Formula & Symmetry & Case & Functional & Remark & Result \\
\hline
Bi$_2$NiZr$_4$ & I4/mcm, #140 & (101) slab, 6.9-Å-thick slab & HSE06 hybrid DFT & - & near-Fermi-level density of states (DOS, window half-width ≈ 0.2 eV) 0.622 states/eV per atom \\
Ca2Mg3Zn & P63/mmc & (10-10) surface, 5.3 Å film & HSE06 hybrid DFT & - & near-Fermi-level density of states (DOS, window half-width ≈ 0.2 eV) 0.707 states/eV per atom \\
BaCaInZn & F-43m, #216 & (110) slab, 13.9-Å-thick slab & BEEF-vdW & doubtful & near-Fermi-level density of states (DOS, window half-width ≈ 0.2 eV) 0.938 states/eV per atom \\
FrTe$_2$V & C2/c, #15 & (100) slab, 11.3-Å-thick slab & r2SCAN+D3(BJ)-ATM & - & near-Fermi-level density of states (DOS, window half-width ≈ 0.2 eV) 0.477 states/eV per atom; spin polarisation near the Fermi level 100 %; maximum local spin moment 2.290 μB \\
Cr$_2$Rh$_5$ & - & (001) thin film, film thickness ca. 10 Å, Miller–Bravais indices {11-23} in the hexagonal parent, Ni substitution at the outermost Rh positions & DFT (PBEsol) & - & near-Fermi-level density of states (DOS, window half-width ≈ 0.2 eV) 1.286 states/eV per atom; spin polarisation near the Fermi level 5.69 %; maximum local spin moment 2.505 μB \\
RhCo & I41/amd & (110) surface, 10.2 Å film & BLYP & - & near-Fermi-level density of states (DOS, window half-width ≈ 0.2 eV) 1.753 states/eV per atom; spin polarisation near the Fermi level -12.32 %; maximum local spin moment 1.893 μB \\
Hf$_5$MgN$_6$ & C2/m, #12 & (010) slab, 14.2-Å-thick slab & r2SCAN meta-GGA & - & near-Fermi-level density of states (DOS, window half-width ≈ 0.2 eV) 0.346 states/eV per atom \\
Ir$_3$W & - & (100) thin film, approximately 9 Å in thickness, {0001}-oriented in the parent hexagonal frame, rhodium in place of the outermost iridium & DFT (PBEsol) & - & near-Fermi-level density of states (DOS, window half-width ≈ 0.2 eV) 0.989 states/eV per atom \\
FMnS$_5$ & P1, #1 & - & rVV10 & - & near-Fermi-level density of states (DOS, window half-width ≈ 0.2 eV) 0.315 states/eV per atom; spin polarisation near the Fermi level 17.74 %; G$_{Hill}$ 9.21 GPa; Hill Young's modulus E$_H$ 25.14 GPa; maximum local spin moment 3.435 μB; ν (Hill average) 0.365 \\
AgVZr & P4/nmm, #129 & (101) slab, 11.8-Å-thick slab & DFT (PBEsol) & - & near-Fermi-level density of states (DOS, window half-width ≈ 0.2 eV) 1.043 states/eV per atom \\
AuNi & - & (001) thin film, thickness ≈ 14 Å, Cu substituted for the outermost Au & optB86b-vdW & - & near-Fermi-level density of states (DOS, window half-width ≈ 0.2 eV) 0.955 states/eV per atom; spin polarisation near the Fermi level -51.78 %; maximum local spin moment 0.408 μB \\
Pd$_5$V & Cmmm, #65 & (010) slab, 5.7-Å-thick slab & DFT (PBEsol) & - & near-Fermi-level density of states (DOS, window half-width ≈ 0.2 eV) 1.022 states/eV per atom; spin polarisation near the Fermi level 27.88 %; maximum local spin moment 0.464 μB \\
CMo$_2$N$_2$Ta & P-6m2, #187 & - & HSE06 hybrid DFT & - & near-Fermi-level density of states (DOS, window half-width ≈ 0.2 eV) 0.260 states/eV per atom \\
CrV$_5$W$_4$ & P4/mmm, #123 & (101) slab, 11.8-Å-thick slab & DFT (PBEsol) & - & near-Fermi-level density of states (DOS, window half-width ≈ 0.2 eV) 0.917 states/eV per atom \\
GeLaNRu$_2$ & Cmcm, #63 & (100) slab, 3.9-Å-thick slab & EV93 & - & near-Fermi-level density of states (DOS, window half-width ≈ 0.2 eV) 0.629 states/eV per atom \\
RuTi$_4$ & R-3m, #166 & (11-20) slab, 8.8-Å-thick slab & r2SCAN+SOC & - & near-Fermi-level density of states (DOS, window half-width ≈ 0.2 eV) 1.163 states/eV per atom \\
Ag$_3$Pt$_2$ & I4/mmm, #139 & (101) slab, 5.5-Å-thick slab & HSE06 hybrid DFT & doubtful & near-Fermi-level density of states (DOS, window half-width ≈ 0.2 eV) 0.331 states/eV per atom \\
AgAuS$_2$ & C2/m, #12 & (010) slab, 7.2-Å-thick slab & DFT (PBEsol) & - & near-Fermi-level density of states (DOS, window half-width ≈ 0.2 eV) 0.393 states/eV per atom \\
AsCuZn & F-43m, #216 & (110) slab, 10.1-Å-thick slab & DFT-LDA & - & near-Fermi-level density of states (DOS, window half-width ≈ 0.2 eV) 0.287 states/eV per atom \\
ScHfIr2 & - & (100) film, about 9 Å thick ({110} on the underlying cubic axes), with Pt for the outermost Ir & DFT-LDA & - & near-Fermi-level density of states (DOS, window half-width ≈ 0.2 eV) 0.535 states/eV per atom \\
Co$_4$Ni$_5$ & I4/mmm, #139 & (001) slab, 6.9-Å-thick slab & DFT (PBEsol) & - & near-Fermi-level density of states (DOS, window half-width ≈ 0.2 eV) 1.254 states/eV per atom; spin polarisation near the Fermi level -76.39 %; maximum local spin moment 1.908 μB \\
CoAuSn6 & R-3 & (10-10) surface, 9.1 Å film & DFT (PBEsol) & doubtful & near-Fermi-level density of states (DOS, window half-width ≈ 0.2 eV) 0.490 states/eV per atom \\
AgRhSr$_4$ & C2/c, #15 & (110) slab, 14.3-Å-thick slab & DFT (PBEsol) & - & near-Fermi-level density of states (DOS, window half-width ≈ 0.2 eV) 0.651 states/eV per atom \\
AuAsTe & Cm & (010) surface, 8.0 Å film & DFT-LDA & - & near-Fermi-level density of states (DOS, window half-width ≈ 0.2 eV) 0.359 states/eV per atom \\